hexagonal lanthanum(III) oxide in P$\bar{3}$m1, trigonal, Se$_\text{O}$ center, 1a site, nearest neighbours 6 La + 6 O, d$_{avg}$ = 2.94 Å by HSE06 (remark: this charge state isn't settled) => nearest-neighbor Se-O distance (charge state +6) 1.70 Å, selenium displacement from the lattice site in the +6 charge state 0.13 Å, nearest-neighbor Se-O distance (charge state +2) 1.85 Å, selenium displacement from the lattice site in the +2 charge state 0.03 Å, nearest-neighbor Se-La distance (charge state 0) 2.90 Å, selenium displacement from the lattice site in the 0 charge state 0.00 Å
*RhCl$_2$ → *RhCl + *Cl on Rh(211) predosed with chlorine to 3.7 atoms nm⁻², supercell area of 1.07 nm² by rev-vdW-DF2 (remark: this method puts whole depositions too far uphill) => ΔE$_r$ (each adsorbed species calculated separately) 0.03 eV
hexagonal hafnium metal in P6$_3$/mmc, hexagonal, growth-type intrinsic stacking fault (I1) on (0001), 2% biaxial compressive strain in the plane by RPBE on r²SCAN geometries (remark: not checked against measurements) => fault energy per unit area 161 mJ/m²
α-quartz silicon dioxide, (Ge$_\text{Si}$ + O$_\text{i}$) complex, q = -2, point group C1 by r2SCAN => oxygen–silicon bond distance in the defect center 1.662 Å, net integrated spin magnetization 0 μ_B
bare RuAl(110), F atom (bonded to Al and Ru of the surface) of reacted HF (split into F (on Al and Ru) and H (on Ru)), coverage 1.00 per nm² by r²SCAN on r²SCAN+rVV10 geometries (remark: other products may be lower) => initial-state Bader charge of F (no core hole) -0.83 e, Bader charge on core-ionised F, counting the hole's positive charge -0.11 e, ΔN$_{Bader}$ of the adsorbate (core-hole state minus ground state, overestimates charge transfer) 0.27
Gd-doped polar orthorhombic Hf$_{0.5}$Zr$_{0.5}$O$_2$ (Pca2₁) with Gd on 6.25% of cation sites and charge-compensating vacancies on 1.56% of O sites, film orientation (111), biaxial strain -3%, one Hf$_{15}$Zr$_{15}$Gd$_2$O$_{63}$ SQS, switching path: uniform, via tetragonal by HSE06 on r²SCAN+rVV10 geometries (remark: 4f levels left out) => calculated bandgap (at the transition state) 5.14 eV
TiO$_2$ in the rutile structure with Al on 2 of the Ti sites and 1 O site left vacant in 8 formula units, lowest arrangement found, (101) film strained 50% of the way to the lattice of IrO2, space group P1 by DD-PBE0 on r²SCAN+rVV10 geometries (remark: not checked against measurements) => calculated bandgap 3.78 eV
OH adsorbed on Si/Ti-terminated Ti$_5$Si$_3$(0001), supercell area of 1.44 nm² by rev-vdW-DF2 (remark: not checked against measurements; the program warned about an electronic state) => average formation energy per adsorbate at a coverage of 0.7 nm⁻², relative to gas-phase H$_2$O and H$_2$ -2.38 eV, average formation energy per adsorbate at a coverage of 2.8 nm⁻², relative to gas-phase H$_2$O and H$_2$ -2.06 eV
gaseous MoMe(CO)3, name: tricarbonyl(methyl)molybdenum by ωB97M-V//ωB97X-D3(BJ) => ΔE$_{relax}$ (cation, neutral geometry → cation geometry) -0.72 eV, E(anion//anion) − E(anion//neutral) -0.33 eV
elementary step (CH$_3$)$_3$CNH$_2$* → CH$_3$C(CH$_2$)(CH$_3$)NH$_2$* + H* on PF$_3$-covered Mo(110) with 3.6 preadsorbed PF$_3$ per nm², supercell area of 1.12 nm² by harmonic transition-state theory on r²SCAN+rVV10//rev-vdW-DF2 (remark: the same calculation in rev-vdW-DF2 missed its lab check on clean surfaces' barriers; may be too fast, as any rise to the separated fragments isn't counted) => log10(k$_f$/s⁻¹) at 200 °C 7.7, log10(k$_f$/s⁻¹) at 300 °C 8.5, log10(k$_f$/s⁻¹) at 400 °C 9.2
amorphous Si$_3$N$_4$ surface with 4.3 NH$_2$ and 4.3 NH groups per nm², C atom (bonded to H and 2 C; one of 3 alike) of intact adsorbed pyridine, adsorption density 0.86 nm⁻² by r²SCAN on r²SCAN+rVV10 geometries (remark: one small patch, and a learned potential made the glass; the surface is metastable, as it has a lower form; less sure, as electrons probably drifted into a level that the hole pulls down) => Bader charge on core-ionised C, counting the hole's positive charge -1.23 e, ΔN$_{Bader}$ of the adsorbate (core-hole state minus ground state, overestimates charge transfer) 0.29
Ti-O bond breaking by HF(aq) plus H$_3$O⁺(aq) in TiO$_2$ modeled as a Ti(OH)$_3$-OTi(OH)$_3$ cluster, 3 more waters included explicitly, 1 mol dm⁻³ etchant with its components already associated, metal first takes up the new ligand by ωB97M-V/SMD//B3LYP-D4 (remark: this method missed its lab check; includes the metal's uptake of water; the metal may hold too few waters; forms with a further bridge, which can be much lower, were left out) => ΔG$_{RC}$ relative to isolated reactants (T = 25 °C) -26.9 kJ/mol, G$_{rel}$ of the Ti–F bond-forming, H-transfer transition state TS1 (25 °C, zero at separated reactants) -26.0 kJ/mol, relative Gibbs energy of intermediate 1 (bond intact, new group other than H2O on the metal center, 25 °C, separated reactants = 0) -69.2 kJ/mol, G(TS2) − G(separated reactants) for H transfer at 25 °C -33.2 kJ/mol, ΔG of the second intermediate vs. separated reactants (bond intact, new ligand other than H2O on the metal, 25 °C) -41.0 kJ/mol, free energy of the third transition state (Ti-O bond breaking) with respect to the isolated reactants at 25 °C -16.2 kJ/mol
bare AlN(10-10), surface Al atom (bonded to 3 N, and to F of the adsorbate; 0.2 Å above the adsorbate-free surface's top heavy atom) beside reacted NF3 (split into N (on N) and 3 × F (on Al)), coverage 1.08 per nm² by r²SCAN ΔSCF on r²SCAN+rVV10 geometries (remark: its lab check passed, but had no case like this; other products may be lower) => Al 2p3/2 CLS relative to the substrate component -0.23 eV, initial-state component of the Al 2p3/2 binding energy shift with respect to the substrate line -0.69 eV, Al 2p3/2 XPS shift due to final-state effects, measured from the substrate's own peak 0.46 eV
gaseous (cyclopentadienyl)indium (InCp), In atom (bonded to 5 C), in the isolated-molecule limit by r²SCAN on r²SCAN+rVV10 geometries => initial-state Bader charge of In (no core hole) 0.52 e, Bader charge on core-ionised In, counting the hole's positive charge 1.07 e
gaseous ethanethiol (EtSH), C atom (bonded to 2 H, C and S), in the isolated-molecule limit by HSE06 ΔSCF on r²SCAN+rVV10 geometries => C 1s XPS binding energy on the vacuum scale with single-line experimental calibration 291.55 eV, XPS chemical shift of C 1s vs. C bonded to 4 H in CH$_4$(g) 0.71 eV
ion-pair production in the gas phase (e + SiH$_2$(C$_2$H$_4$) → C$_2$H$_4$⁺ + SiH$_2$⁻ + e) by CCSD(T)//ωB97X-D3(BJ) (remark: not checked against measurements) => thermochemical reaction threshold ΔE(0 K) 11.25 eV
O vacancy near the amorphous SiO$_2$/amorphous InGaZnO$_4$ interface, 0.3 Å into the a-SiO$_2$ from interface 1 by r2SCAN (remark: one site in one model; one charge is only metastable; a nearby site is lower; a lower state of another sort isn't counted; the same calculation in HSE06 missed its lab check) => +2/+1 trap level above the valence band edge of amorphous InGaZnO$_4$ 1.89 eV, +2/0 trap level above the valence band edge of amorphous InGaZnO$_4$ 1.68 eV
metathesis reaction Ta(CH$_3$)$_3$Cl$_2$ + AlH$_3$ → TaH(CH$_3$)$_3$Cl + AlH$_2$Cl in the gas phase by PW6B95-D3(BJ)//ωB97X-D3(BJ) (remark: not checked against measurements) => ΔH$_{rxn}$ at 298 K 21.0 kJ/mol
CH on S's site in free-standing monolayer 2H-MoS2 by r²SCAN+rVV10 + spin-orbit coupling (remark: such values missed their lab check) => acceptor ionization energy (0/1-) 0.44 eV, trap depth E$_c$ − E$_t$ (0/1-) 1.28 eV, ε(0/-1) vs. vacuum -5.68 eV
bare copper(111), reaction [C5H7O2]* + Ta(NMe2)5 → NMe2* + [C5H7O2]Ta(NMe2)4* (Ta(NMe2)5 = pentakis(dimethylamido)tantalum) at a full inhibitor layer of acetylacetone (enol) (bound by Hacac → C5H7O2* + ½ H2; 2.7 per nm²), less one molecule per cell,, surface cell area 1.48 nm² by r²SCAN+rVV10 (remark: not checked against measurements; from a constrained structure, not a true saddle) => ΔE‡ relative to the separated reactants -0.10 eV, E$_a$ from the adsorbed state 0.94 eV
o-hafnium dioxide in Pca2$_1$, orthorhombic, Ca$_\text{Hf}$ center, chemical potentials referenced to the elemental phases by r²SCAN with HSE06 band edges (remark: not checked against measurements) => ΔH$_f$ (E$_F$ = E$_{VBM}$ + E$_g$/2) 2.88 eV, favored charge state for the Fermi level at the gap center -2 e
reaction Ti(CH3NCH2)* → Ti* + CH3NCH2* on Si-terminated C49-TiSi2(021) (axes a < c < b) by RPBE//rev-vdW-DF2 (remark: this method puts whole depositions too far uphill) => ΔE$_r$ (each adsorbed species calculated separately) 0.78 eV
H-occupied O vacancy in amorphous In-Ga oxide with In:Ga = 1:2, averaged across sites by HSE06 (relaxed in HSE06) (remark: a learned potential made the glass; not checked against measurements; the RPA puts such levels lower in energy; some of its traps are shallow in r2SCAN, and may ionise in a larger cell) => trap depth E$_c$ − E$_t$ (1+/1-) -0.52 eV, (+1/-1) charge transition level below the conduction band minimum, after any downhill hop in each charge state -0.61 eV
tetragonal moly disilicide in I4/mmm, tetragonal, (110)-oriented surface, C11b phase, 15.8 Å thick slab, relaxed (1×1) surface cell, cleaved across a 2.26 Å interlayer spacing, mixed Mo–Si termination on both faces, Mo atom 2.27 Å below the topmost atom by r2SCAN => outward displacement from the ideal bulk position -0.02 Å, in-plane displacement from the bulk position 0.00 Å, q$_{Bader}$ 0.12 e, closest Mo-Si contact 2.59 Å